Mn3GeC [No. 140] by r2SCAN → ΔEf -0.1 eV/atom
In7K5 [No. 123] by r2SCAN → bulk modulus B 15 GPa
Nb12Mn3Ru [Pm-3m], (211) surface by r2SCAN → surface energy γ 2.5 J/m2
Mg3GeO5 [No. 2], NM calculation by r²SCAN+U → ΔEf -2.7 eV/atom
IrRuO3 [No. 6] by r2SCAN → cell volume per atom 11 Å³ per atom
Ir3ScB2 [No. 191] by r2SCAN → calculated band gap 0.0 eV
Bi2SiS5 [No. 2] by r²SCAN+rVV10 → calculated smallest valence-to-conduction band separation at the same k-point 2.24 eV
WTiF6 [No. 2] by r2SCAN → ΔEf -2.9 eV/atom
TiGeF6 [R3] by r2SCAN → mass density 3.09 g/cm³, formation energy with respect to competing phases 10 meV/atom, crystal binding energy relative to isolated atoms 4.78 eV/atom
TcLaO2N [No. 62] by HSE06 → ΔEf -1.9 eV/atom
Ti5Si2O [C2/m] by r2SCAN (remark: the magnetic order is undecided) → maximum on-site magnetic moment 0.52 Bohr magnetons, μ0M 0.09 T, abs(P(EF)) 1 %, energy advantage of parallel spin alignment over the best alternative arrangement 0.0 meV per magnetic atom
CoMn3ZrSc [No. 38] by PBEsol+DMFT at 600 K with a fixed double counting, paramagnetic → band gap of the paramagnetic state from DMFT 0.0 eV, m*/m_band (DMFT) 3.03, DMFT Sommerfeld coefficient Cel/T per formula unit 82.6 mJ/(mol K²), instantaneous local moment from dynamical mean-field theory 2.71 Bohr magnetons, local magnetic moment at long times in dynamical mean-field theory 1.87 Bohr magnetons
Ni11S24 [No. 10] by r2SCAN → ΔEf -0.4 eV/atom
InZn2AgSe4 [No. 156] by r²SCAN+rVV10 → ΔEf -0.6 eV/atom
anatase-type SnO2 by r2SCAN → ΔEf -1.8 eV/atom; vs experiment: SnO2 (tetragonal, P42/mnm): formation enthalpy = -580.7 kJ/mol, or -2.006 eV/atom (298 K)
FeNi3Al2 [P-3m1] by r2SCAN → net magnetic moment μ 0.0 μ_B/atom
AlMnTa [No. 74], (101) slab by r2SCAN → surface energy γ 2.3 J/m2
Pd6B [No. 15], temperature: 300 by r2SCAN (remark: without scattering by electrons; metallic, and in good metals electrons carry most of the heat; the lattice part leaves out scattering by electrons, so may be too high) → r2SCAN Boltzmann-transport lattice thermal conductivity κl along the best-conducting direction at room temperature 3.69 W/(m K), isotopically pure average lattice thermal conductivity at room temperature (r2SCAN, BTE) 3.59 W/(m K), phononic thermal conductivity κph parallel to the crystallographic a axis at room temperature from the BTE at the r2SCAN level 3.55 W/(m K), r2SCAN lattice thermal conductivity κL in the b direction at room temperature from the phonon Boltzmann equation 3.46 W/(m K), κL along c at room temperature (r2SCAN-BTE) 3.66 W/(m K)
Y2Fe3CoGe4 [P-4m2], (102) surface by r2SCAN → surface energy γ 1.4 J/m2
zinc blende AgBr by r2SCAN → mass density 5.11 g/cm³, formation energy with respect to competing phases 32 meV/atom, crystal binding energy relative to isolated atoms 2.52 eV/atom; vs experiment: AgBr (Fm-3m): density = 6.477 g/cm³, cohesive energy = 119 kcal/mol (six-coordinate structure)
TaAlNiO6 [No. 163] by r²SCAN+U → calculated smallest valence-to-conduction band separation at the same k-point 1.20 eV
Li14MgNi3N6 [P31m] by r2SCAN → shear modulus 36 GPa, E 90 GPa
Ni3HfH [No. 221], (111) slab by r2SCAN → electron work function 4.5 eV
Ga2RhV [No. 123] by r2SCAN → cell volume per atom 14 Å³ per atom